[DFT (PBEsol)] c-Si, V_Si-Ge_Si, at the energy minimum of the migration path (remark: a rival form or path lies close; the same calculation in r2SCAN missed its lab check): lowest principal elastic dipole moment at charge 0 (positive sign: defect expands the lattice) = -19.6 eV, second-largest principal component of the elastic dipole tensor for charge state 0 (positive if the defect expands the lattice) = -19.0 eV, elastic dipole tensor, max. principal value (q = 0, > 0 for expansion) = -2.1 eV
[r2SCAN meta-GGA] rutile SnO2 (P42/mnm), C on O's site, in its lowest form at each charge (remark: the supercell may bias an open shell's anisotropy; not checked against measurements): lowest diagonal component of the elastic dipole tensor in its principal axes, for charge state -1 and a Fermi level at the valence band edge (positive if it swells the crystal) = 9.9 eV, second-largest principal value of the elastic dipole tensor P_ij at q = -1 with the Fermi level at the valence band edge (positive sign for expansion) = 10.3 eV, P_1 in the -1 charge state for E_F = E_v (elastic dipole principal values ordered P_1 ≥ P_2 ≥ P_3, positive for dilatation of the crystal) = 11.4 eV
[RPBE] alpha-Ti (P63/mmc), V_Ti-Ag_Ti, at the energy minimum of the migration path (remark: a rival form or path lies close; the same calculation in PBEsol missed its lab check): lowest eigenvalue of the elastic dipole tensor (positive for lattice expansion) = -5.2 eV, median of the three elastic dipole tensor eigenvalues (positive when the crystal tends to expand) = -4.6 eV, maximum eigenvalue of the elastic dipole tensor P_ij (positive = expansive) = -2.9 eV
[HSE06 hybrid DFT] α-Al2O3, Ni_Al, most stable configuration of each charge state (remark: the supercell may bias an open shell's anisotropy; not checked against measurements): lowest diagonal component of the elastic dipole tensor in its principal axes, for charge state -1 and a Fermi level at the valence band edge (positive if it swells the crystal) = 1.9 eV, second-largest principal value of the elastic dipole tensor P_ij at q = -1 with the Fermi level at the valence band edge (positive sign for expansion) = 10.7 eV, P_1 in the -1 charge state for E_F = E_v (elastic dipole principal values ordered P_1 ≥ P_2 ≥ P_3, positive for dilatation of the crystal) = 10.7 eV
[RPBE] L12 Al3Sc, V_Al (remark: not checked against measurements): lowest eigenvalue of the elastic dipole tensor (positive for lattice expansion) = -1.2 eV, median of the three elastic dipole tensor eigenvalues (positive when the crystal tends to expand) = -1.2 eV, maximum eigenvalue of the elastic dipole tensor P_ij (positive = expansive) = 0.5 eV
[DD-r²SCAN] hexagonal GaN, F_N, most stable configuration of each charge state (remark: not checked against measurements): lowest diagonal component of the elastic dipole tensor in its principal axes, for charge state +2 and a Fermi level at the valence band edge (positive if it swells the crystal) = 3.9 eV, second-largest principal value of the elastic dipole tensor P_ij at q = +2 with the Fermi level at the valence band edge (positive sign for expansion) = 10.4 eV, P_1 in the +2 charge state for E_F = E_v (elastic dipole principal values ordered P_1 ≥ P_2 ≥ P_3, positive for dilatation of the crystal) = 10.4 eV
[DD-r²SCAN] wurtzite ZnO, Ru_Zn, most stable configuration of each charge state (remark: not checked against measurements): lowest diagonal component of the elastic dipole tensor in its principal axes, for charge state +2 and a Fermi level at the valence band edge (positive if it swells the crystal) = 5.7 eV, second-largest principal value of the elastic dipole tensor P_ij at q = +2 with the Fermi level at the valence band edge (positive sign for expansion) = 11.6 eV, P_1 in the +2 charge state for E_F = E_v (elastic dipole principal values ordered P_1 ≥ P_2 ≥ P_3, positive for dilatation of the crystal) = 11.6 eV
[DD-r²SCAN] wurtzite AlN, P_N, most stable configuration of each charge state (remark: not checked against measurements): lowest diagonal component of the elastic dipole tensor in its principal axes, for charge state +1 and a Fermi level at the valence band edge (positive if it swells the crystal) = 18.9 eV, second-largest principal value of the elastic dipole tensor P_ij at q = +1 with the Fermi level at the valence band edge (positive sign for expansion) = 19.9 eV, P_1 in the +1 charge state for E_F = E_v (elastic dipole principal values ordered P_1 ≥ P_2 ≥ P_3, positive for dilatation of the crystal) = 19.9 eV
[DD-r²SCAN] β-Si3N4 (P63/m), H_i-Si_N, most stable configuration of each charge state (remark: the pair may not be bound; not checked against measurements): lowest diagonal component of the elastic dipole tensor in its principal axes, for charge state -2 and a Fermi level at the valence band edge (positive if it swells the crystal) = 0.0 eV, second-largest principal value of the elastic dipole tensor P_ij at q = -2 with the Fermi level at the valence band edge (positive sign for expansion) = 30.7 eV, P_1 in the -2 charge state for E_F = E_v (elastic dipole principal values ordered P_1 ≥ P_2 ≥ P_3, positive for dilatation of the crystal) = 32.7 eV
[r2SCAN meta-GGA] InGaZnO4 (P2/m), F_i-Al_Zn, ordered cation arrangement, most stable geometry at each charge q (remark: not checked against measurements): lowest principal elastic dipole moment at charge 0 (positive sign: defect expands the lattice) = -0.8 eV, second-largest principal component of the elastic dipole tensor for charge state 0 (positive if the defect expands the lattice) = 9.8 eV, elastic dipole tensor, max. principal value (q = 0, > 0 for expansion) = 10.9 eV
[HSE06 hybrid DFT] bixbyite In2O3 (Ia-3), vacancy of O, in its lowest form at each charge (remark: not checked against measurements): lowest diagonal component of the elastic dipole tensor in its principal axes, for charge state +2 and a Fermi level at the valence band edge (positive if it swells the crystal) = 1.7 eV, second-largest principal value of the elastic dipole tensor P_ij at q = +2 with the Fermi level at the valence band edge (positive sign for expansion) = 4.7 eV, P_1 in the +2 charge state for E_F = E_v (elastic dipole principal values ordered P_1 ≥ P_2 ≥ P_3, positive for dilatation of the crystal) = 6.2 eV
[DD-r²SCAN] cubic Y2O3, Al_Y, most stable configuration of each charge state (remark: the supercell may bias an open shell's anisotropy; unreliable, as a carrier is only weakly bound; not checked against measurements): lowest diagonal component of the elastic dipole tensor in its principal axes, for charge state -1 and a Fermi level at the valence band edge (positive if it swells the crystal) = -12.8 eV, second-largest principal value of the elastic dipole tensor P_ij at q = -1 with the Fermi level at the valence band edge (positive sign for expansion) = -9.6 eV, P_1 in the -1 charge state for E_F = E_v (elastic dipole principal values ordered P_1 ≥ P_2 ≥ P_3, positive for dilatation of the crystal) = -6.6 eV
[HSE06 hybrid DFT] monoclinic HfO2, C_i, most stable configuration of each charge state (remark: not checked against measurements): lowest diagonal component of the elastic dipole tensor in its principal axes, for charge state +2 and a Fermi level at the valence band edge (positive if it swells the crystal) = 4.6 eV, second-largest principal value of the elastic dipole tensor P_ij at q = +2 with the Fermi level at the valence band edge (positive sign for expansion) = 8.9 eV, P_1 in the +2 charge state for E_F = E_v (elastic dipole principal values ordered P_1 ≥ P_2 ≥ P_3, positive for dilatation of the crystal) = 13.4 eV
[DFT (PBEsol)] C16 CuAl2, Si_Cu (remark: not checked against measurements): lowest eigenvalue of the elastic dipole tensor (positive for lattice expansion) = 1.9 eV, median of the three elastic dipole tensor eigenvalues (positive when the crystal tends to expand) = 1.9 eV, maximum eigenvalue of the elastic dipole tensor P_ij (positive = expansive) = 4.6 eV
[HSE06 hybrid DFT] monoclinic ZrO2, N_O, most stable configuration of each charge state (remark: not checked against measurements): lowest diagonal component of the elastic dipole tensor in its principal axes, for charge state -1 and a Fermi level at the valence band edge (positive if it swells the crystal) = -0.1 eV, second-largest principal value of the elastic dipole tensor P_ij at q = -1 with the Fermi level at the valence band edge (positive sign for expansion) = 1.6 eV, P_1 in the -1 charge state for E_F = E_v (elastic dipole principal values ordered P_1 ≥ P_2 ≥ P_3, positive for dilatation of the crystal) = 5.5 eV
[HSEsol] low quartz (SiO2), Ag_Si, most stable configuration of each charge state (remark: the supercell may bias an open shell's anisotropy; not checked against measurements): lowest diagonal component of the elastic dipole tensor in its principal axes, for charge state -2 and a Fermi level at the valence band edge (positive if it swells the crystal) = 0.4 eV, second-largest principal value of the elastic dipole tensor P_ij at q = -2 with the Fermi level at the valence band edge (positive sign for expansion) = 2.4 eV, P_1 in the -2 charge state for E_F = E_v (elastic dipole principal values ordered P_1 ≥ P_2 ≥ P_3, positive for dilatation of the crystal) = 9.2 eV
[r2SCAN meta-GGA] diamond (C), V_C-N_C, most stable configuration of each charge state: lowest diagonal component of the elastic dipole tensor in its principal axes, for charge state -1 and a Fermi level at the valence band edge (positive if it swells the crystal) = -4.1 eV, second-largest principal value of the elastic dipole tensor P_ij at q = -1 with the Fermi level at the valence band edge (positive sign for expansion) = -4.1 eV, P_1 in the -1 charge state for E_F = E_v (elastic dipole principal values ordered P_1 ≥ P_2 ≥ P_3, positive for dilatation of the crystal) = 7.9 eV
[HSE06 hybrid DFT] zinc blende BN, Co_B, most stable configuration of each charge state (remark: the spin is unsure; not checked against measurements): lowest principal elastic dipole moment at charge 0 (positive sign: defect expands the lattice) = 14.9 eV, second-largest principal component of the elastic dipole tensor for charge state 0 (positive if the defect expands the lattice) = 24.5 eV, elastic dipole tensor, max. principal value (q = 0, > 0 for expansion) = 24.5 eV
[HSE06 hybrid DFT] ordered Hf0.5Zr0.5O2 (Pc), N_O-Al_Hf, ordered alloy, ground-state structure in each charge state (remark: the supercell may bias an open shell's anisotropy; not checked against measurements): lowest diagonal component of the elastic dipole tensor in its principal axes, for charge state +1 and a Fermi level at the valence band edge (positive if it swells the crystal) = 0.9 eV, second-largest principal value of the elastic dipole tensor P_ij at q = +1 with the Fermi level at the valence band edge (positive sign for expansion) = 2.0 eV, P_1 in the +1 charge state for E_F = E_v (elastic dipole principal values ordered P_1 ≥ P_2 ≥ P_3, positive for dilatation of the crystal) = 4.1 eV
[r2SCAN meta-GGA] tetragonal MoSi2, Zr_Mo (remark: not checked against measurements): lowest eigenvalue of the elastic dipole tensor (positive for lattice expansion) = 8.8 eV, median of the three elastic dipole tensor eigenvalues (positive when the crystal tends to expand) = 8.8 eV, maximum eigenvalue of the elastic dipole tensor P_ij (positive = expansive) = 17.5 eV
[DD-r²SCAN] zinc blende Si0.5Ge0.5, Zr_Si, ordered alloy, ground-state structure in each charge state (remark: not checked against measurements): lowest principal elastic dipole moment at charge 0 (positive sign: defect expands the lattice) = -6.8 eV, second-largest principal component of the elastic dipole tensor for charge state 0 (positive if the defect expands the lattice) = 10.0 eV, elastic dipole tensor, max. principal value (q = 0, > 0 for expansion) = 10.0 eV
[r2SCAN meta-GGA] fcc Cu, V_Cu-Mg_Cu, at the energy minimum of the migration path (remark: the same calculation in PBEsol missed its lab check): lowest eigenvalue of the elastic dipole tensor (positive for lattice expansion) = -0.6 eV, median of the three elastic dipole tensor eigenvalues (positive when the crystal tends to expand) = 2.2 eV, maximum eigenvalue of the elastic dipole tensor P_ij (positive = expansive) = 3.3 eV
[RPBE] WC-type TaN, H_N (remark: a doubtful electronic state; not checked against measurements): lowest eigenvalue of the elastic dipole tensor (positive for lattice expansion) = -1.6 eV, median of the three elastic dipole tensor eigenvalues (positive when the crystal tends to expand) = 1.4 eV, maximum eigenvalue of the elastic dipole tensor P_ij (positive = expansive) = 8.9 eV
[HSE06 hybrid DFT] 4H-SiC (P63mc), Cd_Si, most stable configuration of each charge state (remark: not checked against measurements): lowest diagonal component of the elastic dipole tensor in its principal axes, for charge state -1 and a Fermi level at the valence band edge (positive if it swells the crystal) = 9.7 eV, second-largest principal value of the elastic dipole tensor P_ij at q = -1 with the Fermi level at the valence band edge (positive sign for expansion) = 16.2 eV, P_1 in the -1 charge state for E_F = E_v (elastic dipole principal values ordered P_1 ≥ P_2 ≥ P_3, positive for dilatation of the crystal) = 20.9 eV
[DFT (PBEsol)] zinc blende GaP, N_i, at the energy minimum of the migration path (remark: not checked against measurements): lowest principal elastic dipole moment at charge 0 (positive sign: defect expands the lattice) = -1.8 eV, second-largest principal component of the elastic dipole tensor for charge state 0 (positive if the defect expands the lattice) = 6.2 eV, elastic dipole tensor, max. principal value (q = 0, > 0 for expansion) = 12.3 eV
[DFT (PBEsol)] hexagonal La2O3, V_La-Sn_La, at the energy minimum of the migration path (remark: a rival form or path lies close; depends on the cell's size; not checked against measurements): lowest diagonal component of the elastic dipole tensor in its principal axes, for charge state -2 and a Fermi level at the valence band edge (positive if it swells the crystal) = -6.3 eV, second-largest principal value of the elastic dipole tensor P_ij at q = -2 with the Fermi level at the valence band edge (positive sign for expansion) = 1.8 eV, P_1 in the -2 charge state for E_F = E_v (elastic dipole principal values ordered P_1 ≥ P_2 ≥ P_3, positive for dilatation of the crystal) = 3.2 eV
[DFT (PBEsol)] hexagonal close-packed Ru, Zn_Ru (remark: this method missed its lab check): lowest eigenvalue of the elastic dipole tensor (positive for lattice expansion) = -0.3 eV, median of the three elastic dipole tensor eigenvalues (positive when the crystal tends to expand) = -0.3 eV, maximum eigenvalue of the elastic dipole tensor P_ij (positive = expansive) = 2.4 eV
[r2SCAN meta-GGA] rock salt TiN (Fm-3m), V_N-O_N, at the energy minimum of the migration path (remark: a rival form or path lies close; not checked against measurements): lowest eigenvalue of the elastic dipole tensor (positive for lattice expansion) = 0.2 eV, median of the three elastic dipole tensor eigenvalues (positive when the crystal tends to expand) = 0.4 eV, maximum eigenvalue of the elastic dipole tensor P_ij (positive = expansive) = 0.4 eV
[HSE06 hybrid DFT] anatase (TiO2), N_O-Al_Ti, most stable configuration of each charge state (remark: the pair may not be bound; not checked against measurements): lowest diagonal component of the elastic dipole tensor in its principal axes, for charge state -2 and a Fermi level at the valence band edge (positive if it swells the crystal) = -3.6 eV, second-largest principal value of the elastic dipole tensor P_ij at q = -2 with the Fermi level at the valence band edge (positive sign for expansion) = 2.0 eV, P_1 in the -2 charge state for E_F = E_v (elastic dipole principal values ordered P_1 ≥ P_2 ≥ P_3, positive for dilatation of the crystal) = 5.5 eV